Simulation summary

HSE06 predicts that a two-dimensional (2D) nanosheet of CrCl3 (+3% biaxial strain in its plane) has an EA of 4.5 eV.

rSCAN predicts that a sheet of SnSb2Se2Te2 (remark: doubtful) has an EA of 4.3 eV.

GGA-PBEsol predicts that a sheet of In4TeSeS2 (remark: doubtful) has an EA of 4.5 eV.

GGA-PBEsol gives a two-dimensional (2D) nanosheet of Bi2BrICl4 (+1.5% biaxial strain in its plane) (remark: doubtful) an EA of 4.3 eV.

HSE06 predicts that a two-dimensional (2D) nanosheet of In3GaTe4 (+1.5% biaxial strain in its plane) has an EA of 4.1 eV.

RPBE+SOC gives a sheet of HfSe2 an EA of 4.8 eV.

LDA gives a two-dimensional (2D) nanosheet of PbZnSe2 (+4.5% biaxial strain in its plane) (remark: doubtful) an EA of 6.1 eV.

GGA-PBEsol gives a two-dimensional (2D) nanosheet of WSSe (remark: doubtful) an EA of 4.0 eV.

PBE0@PBE predicts that a two-dimensional (2D) nanosheet of In2SeS (remark: doubtful) has an EA of 4.2 eV.

r²SCAN gives a two-dimensional (2D) nanosheet of Sb2Te3 an EA of 4.2 eV.

HSE06@PBE gives a two-dimensional (2D) nanosheet of GaTe an EA of 3.6 eV.

rev-vdW-DF2 predicts that a two-dimensional (2D) nanosheet of SnGeSb4Te8 (+2% uniaxial strain along a shortest lattice vector, other dimensions held) has an EA of 4.4 eV.

HSE06@PBE gives a two-dimensional (2D) nanosheet of BiSbS3 (remark: doubtful) an EA of 5.0 eV.

r2SCAN+rVV10 gives a two-dimensional (2D) nanosheet of Hf2ZrTi2S10 an EA of 5.5 eV.

GGA-PBEsol predicts that a two-dimensional (2D) nanosheet of SbScSeTe2 (remark: doubtful) has an EA of 3.5 eV.

HSE06 predicts that a two-dimensional (2D) nanosheet of Hf2Zr2Se3S5 has an EA of 5.0 eV.

rVV10 gives a two-dimensional (2D) nanosheet of Sn2PtS3Se3 (remark: doubtful) an EA of 4.8 eV.

r²SCAN gives a sheet of PbBi2Se4 (+1% uniaxial strain in its plane, at right angles to a shortest lattice vector) an EA of 5.0 eV.

GGA-PBE gives a two-dimensional (2D) nanosheet of SnZnPCl (remark: doubtful) an EA of 4.3 eV.

HSE06 predicts that a sheet of HfSeTe has an EA of 4.8 eV.

HSE03 gives a sheet of BiInS3 an EA of 5.8 eV.

LAK predicts that a two-dimensional (2D) nanosheet of Ge2SSe has an EA of 3.3 eV.

GGA-PBEsol predicts that a two-dimensional (2D) nanosheet of GeSb2SeTe3 (+1% uniaxial strain along a shortest lattice vector) (remark: doubtful) has an EA of 4.9 eV.

LDA predicts that a sheet of Zr4S4Te3Se (on the lattice of Sn4S4Te3Se) has an EA of 5.1 eV.